formula & case & theory & remark & per-cell infrared absorption intensity for light polarized normal to the surface [km/mol] \\
\hline
alpha-cristobalite SiO2 (101) surface carrying 4.9 × 10¹⁴ single silanols/cm² & band of the O-H stretch of hydrogen-bonded OH2 bonded to Mg (one mode per cell) at the reacting site before the step Mg-O-H* + HfCl4 → Mg-O-HfCl3* + HCl (earlier: MgCp2 binds at O-H and loses Cp as CpH, then H2O replaces the grafted group's Cp with OH, releasing CpH), cell area 1.6 nm² & rev-vdW-DF2 & not checked against measurements; other bonds also changed, which the equation doesn't show & 210 \\